Computed values

## Y2Pt in Pnma, r2SCAN structure, axes b < a < c
LAK results
ρλ along the a axis at constant λ: 38.3 ×10⁻¹⁶ Ω m²
ρλ along the b axis at constant λ: 15.1 ×10⁻¹⁶ Ω m²
c-axis ρ₀λ figure of merit in the constant-mean-free-path approximation: 23.1 ×10⁻¹⁶ Ω m²
resistivity times electron mean free path (same λ for all states, from the directional mean of the conductivity): 22.1 ×10⁻¹⁶ Ω m²

## γ''-NbNi3 in I4/mmm, structure optimized with r2SCAN
LAK results
ρλ along the a axis at constant λ: 12.3 ×10⁻¹⁶ Ω m²
c-axis ρ₀λ figure of merit in the constant-mean-free-path approximation: 16.2 ×10⁻¹⁶ Ω m²
resistivity times electron mean free path (same λ for all states, from the directional mean of the conductivity): 13.4 ×10⁻¹⁶ Ω m²

## Nb2AlC MAX phase in P63/mmc
r²SCAN + SOC results
remark: not checked against measurements
ρλ along the a axis at constant λ: 9.92 ×10⁻¹⁶ Ω m²
c-axis ρ₀λ figure of merit in the constant-mean-free-path approximation: 43.4 ×10⁻¹⁶ Ω m²
direction-averaged ρ₀λ product (constant mean free path approximation): 13.4 ×10⁻¹⁶ Ω m²

## orthorhombic Au2Ga in Cmc21, r²SCAN meta-GGA geometry, axes labelled b, c, a from longest to shortest
r2SCAN meta-GGA results
ρλ along the a axis at constant λ: 22.9 ×10⁻¹⁶ Ω m²
ρλ along the b axis at constant λ: 24.8 ×10⁻¹⁶ Ω m²
c-axis ρ₀λ figure of merit in the constant-mean-free-path approximation: 27.1 ×10⁻¹⁶ Ω m²
resistivity times electron mean free path (same λ for all states, from the directional mean of the conductivity): 24.8 ×10⁻¹⁶ Ω m²

## tetragonal CaPt2Ge2 in P4/nmm
r²SCAN + SOC results
remark: not checked against measurements; the phonons aren't converged; the lattice has imaginary phonons at 295 K in one or more functionals
ρλ along the a axis at constant λ: 10.3 ×10⁻¹⁶ Ω m²
c-axis ρ₀λ figure of merit in the constant-mean-free-path approximation: 104 ×10⁻¹⁶ Ω m²
direction-averaged ρ₀λ product (constant mean free path approximation): 14.7 ×10⁻¹⁶ Ω m²

## hexagonal HfI3 in P63/mcm, structure optimized with r2SCAN
LAK results
remark: without dispersion, so weakly bound layers or chains may lie too far apart
ρλ along the a axis at constant λ: 217 ×10⁻¹⁶ Ω m²
c-axis ρ₀λ figure of merit in the constant-mean-free-path approximation: 30.0 ×10⁻¹⁶ Ω m²
resistivity times electron mean free path (same λ for all states, from the directional mean of the conductivity): 70.6 ×10⁻¹⁶ Ω m²

## Tl-1212 TlSr2CaCu2O7, structure optimized with r2SCAN
r2SCAN meta-GGA results
ρλ along the a axis at constant λ: 26.2 ×10⁻¹⁶ Ω m²
c-axis ρ₀λ figure of merit in the constant-mean-free-path approximation: 408 ×10⁻¹⁶ Ω m²
resistivity times electron mean free path (same λ for all states, from the directional mean of the conductivity): 38.0 ×10⁻¹⁶ Ω m²

## Mg3Hg in R32, r2SCAN structure
DFT (PBEsol) results
ρλ along the a axis at constant λ: 16.1 ×10⁻¹⁶ Ω m²
c-axis ρ₀λ figure of merit in the constant-mean-free-path approximation: 17.2 ×10⁻¹⁶ Ω m²
resistivity times electron mean free path (same λ for all states, from the directional mean of the conductivity): 16.5 ×10⁻¹⁶ Ω m²

## hexagonal Y5Pt3 in P63/mcm, structure optimized with r2SCAN
r2SCAN meta-GGA results
ρλ along the a axis at constant λ: 29.8 ×10⁻¹⁶ Ω m²
c-axis ρ₀λ figure of merit in the constant-mean-free-path approximation: 12.7 ×10⁻¹⁶ Ω m²
resistivity times electron mean free path (same λ for all states, from the directional mean of the conductivity): 20.6 ×10⁻¹⁶ Ω m²

## SrAl2Ge2 in P-3m1, r2SCAN structure
r²SCAN + SOC results
remark: its Fermi surface is small, so slight doping could change this greatly; it has a gap, or nearly one, in some functional, so may be no metal
ρλ along the a axis at constant λ: 202 ×10⁻¹⁶ Ω m²
c-axis ρ₀λ figure of merit in the constant-mean-free-path approximation: 546 ×10⁻¹⁶ Ω m²
resistivity times electron mean free path (same λ for all states, from the directional mean of the conductivity): 256 ×10⁻¹⁶ Ω m²

## WAlB in Cmcm
TASK results
remark: not checked against measurements
ρλ along the a axis at constant λ: 14.3 ×10⁻¹⁶ Ω m²
ρλ along the b axis at constant λ: 57.4 ×10⁻¹⁶ Ω m²
c-axis ρ₀λ figure of merit in the constant-mean-free-path approximation: 25.5 ×10⁻¹⁶ Ω m²
direction-averaged ρ₀λ product (constant mean free path approximation): 23.7 ×10⁻¹⁶ Ω m²

## orthorhombic LaCuGe2 in Cmcm, r2SCAN-optimized geometry with lattice parameters c < a < b
r2SCAN meta-GGA results
ρλ along the a axis at constant λ: 20.4 ×10⁻¹⁶ Ω m²
ρλ along the b axis at constant λ: 41.3 ×10⁻¹⁶ Ω m²
c-axis ρ₀λ figure of merit in the constant-mean-free-path approximation: 23.1 ×10⁻¹⁶ Ω m²
resistivity times electron mean free path (same λ for all states, from the directional mean of the conductivity): 25.7 ×10⁻¹⁶ Ω m²

## LiIrSn4 in I4/mcm, r2SCAN structure
r2SCAN meta-GGA results
ρλ along the a axis at constant λ: 69.6 ×10⁻¹⁶ Ω m²
c-axis ρ₀λ figure of merit in the constant-mean-free-path approximation: 21.7 ×10⁻¹⁶ Ω m²
resistivity times electron mean free path (same λ for all states, from the directional mean of the conductivity): 40.1 ×10⁻¹⁶ Ω m²

## fluorite-type PtSn2, structure optimized with r2SCAN
DFT (PBEsol) results
ρλ at constant λ: 13.9 ×10⁻¹⁶ Ω m²

## tetragonal Zr4CuP in P4/mcc, structure optimized with r2SCAN
DFT (PBEsol) results
ρλ along the a axis at constant λ: 19.7 ×10⁻¹⁶ Ω m²
c-axis ρ₀λ figure of merit in the constant-mean-free-path approximation: 12.3 ×10⁻¹⁶ Ω m²
resistivity times electron mean free path (same λ for all states, from the directional mean of the conductivity): 16.4 ×10⁻¹⁶ Ω m²

## B2 RuAl in Pm-3m
HSE06 hybrid DFT results
remark: not checked against measurements; this method has a lower state, which isn't used
ρλ at constant λ: 5.80 ×10⁻¹⁶ Ω m²

## La2Pd2In in P4/mbm, r2SCAN structure
DFT (PBEsol) results
ρλ along the a axis at constant λ: 18.9 ×10⁻¹⁶ Ω m²
c-axis ρ₀λ figure of merit in the constant-mean-free-path approximation: 17.6 ×10⁻¹⁶ Ω m²
resistivity times electron mean free path (same λ for all states, from the directional mean of the conductivity): 18.4 ×10⁻¹⁶ Ω m²

## YNiSi3 in Cmmm, r2SCAN structure, axes a < c < b
LAK results
ρλ along the a axis at constant λ: 14.9 ×10⁻¹⁶ Ω m²
ρλ along the b axis at constant λ: 50.7 ×10⁻¹⁶ Ω m²
c-axis ρ₀λ figure of merit in the constant-mean-free-path approximation: 16.1 ×10⁻¹⁶ Ω m²
resistivity times electron mean free path (same λ for all states, from the directional mean of the conductivity): 20.2 ×10⁻¹⁶ Ω m²

## A15 Ta3Sb, structure optimized with r2SCAN
r2SCAN meta-GGA results
ρλ at constant λ: 30.5 ×10⁻¹⁶ Ω m²

## tetragonal ZrNi2Si2 in I4/mmm, structure optimized with r2SCAN
HSE06 hybrid DFT results
ρλ along the a axis at constant λ: 11.9 ×10⁻¹⁶ Ω m²
c-axis ρ₀λ figure of merit in the constant-mean-free-path approximation: 7.23 ×10⁻¹⁶ Ω m²
resistivity times electron mean free path (same λ for all states, from the directional mean of the conductivity): 9.79 ×10⁻¹⁶ Ω m²

## tetragonal MgPd5P in P4/mmm
LAK results
remark: not checked against measurements
ρλ along the a axis at constant λ: 21.0 ×10⁻¹⁶ Ω m²
c-axis ρ₀λ figure of merit in the constant-mean-free-path approximation: 13.9 ×10⁻¹⁶ Ω m²
direction-averaged ρ₀λ product (constant mean free path approximation): 18.0 ×10⁻¹⁶ Ω m²

## tetragonal LaOs2Si2 in I4/mmm, structure optimized with r2SCAN
DFT (PBEsol) results
ρλ along the a axis at constant λ: 22.0 ×10⁻¹⁶ Ω m²
c-axis ρ₀λ figure of merit in the constant-mean-free-path approximation: 9.47 ×10⁻¹⁶ Ω m²
resistivity times electron mean free path (same λ for all states, from the directional mean of the conductivity): 15.3 ×10⁻¹⁶ Ω m²

## tetragonal BaRh2Ge2 in I4/mmm, structure optimized with r2SCAN
r²SCAN + SOC results
ρλ along the a axis at constant λ: 36.3 ×10⁻¹⁶ Ω m²
c-axis ρ₀λ figure of merit in the constant-mean-free-path approximation: 24.3 ×10⁻¹⁶ Ω m²
resistivity times electron mean free path (same λ for all states, from the directional mean of the conductivity): 31.1 ×10⁻¹⁶ Ω m²

## Li3Pb in Fm-3m, r2SCAN structure
LAK results
ρλ at constant λ: 12.8 ×10⁻¹⁶ Ω m²